Simulation summary

| crystal | case | functional | remark | result |
|---|---|---|---|---|
| reaction Al(C2H5)2(Cp)* → Al(C2H5)2* + (Cp)* on Al-terminated Al3Ta(110) | - | harmonic transition-state theory on optB88-vdW//rev-vdW-DF2 | the same calculation in rev-vdW-DF2 missed its lab check on barriers | base-10 logarithm of the forward reaction rate constant in s⁻¹ at 200 °C 11.1; base-10 logarithm of the forward reaction rate constant in s⁻¹ at 300 °C 11.4; base-10 logarithm of the forward reaction rate constant in s⁻¹ at 400 °C 11.7; log10 of the site-normalized backward rate constant in s⁻¹ at unit coverages, 300 °C 5.5; log10 of the reactive sticking probability at 300 °C 0.0 |
| bare (010) surface of NiSi (space group Pnma, b < a and b < c) | surface Ni atom (bonded to 4 Si, and to Cl of the adsorbate; 0.2 Å above the adsorbate-free surface's top heavy atom; one of 2 alike) beside intact adsorbed SiMeCl3, adsorption density 0.89 nm⁻² | r2SCAN+rVV10 | the thin slab distorts; the surface is metastable, as it has a lower form; at best metastable, as a reacted form is lower | min. Ni-Si bond distance 2.24 Å; longest Ni–Si bond length 2.37 Å; length of the Ni-Cl bond to the adsorbed species 2.34 Å |